ZrGeO4 (zirconium germanate) in I41/a, #88, vacancy on the zirconium sublattice
functional: r2SCAN with HSE06 band edges
remark: further charges may be stable
zero phonon line (electron capture at charge 0): 3.49 eV
relaxation energy (electron capture at charge 0): 3.14 eV

monazite-type lanthanum vanadate, fluorine on the oxygen site, Wyckoff 4e, x = 0.39, y = 0.22, z = 0.12
functional: r2SCAN with HSE06 band edges
remark: further charges may be stable
zero phonon line (hole capture at charge 0): 3.59 eV
relaxation energy (hole capture at charge 0): 1.17 eV
mean phonon energy (hole capture at charge 0): 72 meV
lower bound on the Huang Rhys factor (hole capture at charge 0): 16.2
classical barrier to nonradiative capture (hole capture at charge 0): 1.26 eV
emission peak if radiative (hole capture at charge 0): 2.42 eV